First-principles data

Within HSE06, the Ti-Ni-Ga compound Ti3Ni2Ga in No. 123 (in the Sc3Ni2Ga lattice) is found to have a computed energy band gap of 0.00 eV.
the Nb-V-Al compound Nb2V3Al in No. 166 (biaxially strained by +2.4% in the (11-20) plane) was studied in HSE12s, where its computed energy band gap equals 0.00 eV.
As measured, SnZnAs2 (I-42d) has a band gap of 0.73 eV (chalcopyrite, 300 K). chalcopyrite SnZnAs2 was studied in HSE06, where its computed energy band gap equals 0.67 eV.
Sr2Pd in I4/mcm was studied in LDA (remark: doubtful: it includes the strain energy of another functional's geometry), where its ΔE_f equals -0.37 eV/atom.